O vacancy decorated with SH near the interface of amorphous HfO2 on amorphous In2O3, at a depth of 0.6 Å in amorphous In2O3 from interface 1 by r²SCAN (remark: one site in one model; shallow levels aren't counted; the passivant doesn't stay bonded at the defect; includes a wider rearrangement of the stack) → most stable defect charge state with the Fermi energy at the amorphous In2O3 valence-band edge 3 e, stable defect charge for the Fermi level at the bottom of the conduction band of amorphous In2O3 1 e